CsRb5Au2Ge8 (Pmm2) by GGA-PBEsol -> average bond length from Cs to its 12 closest atoms 3.796 Å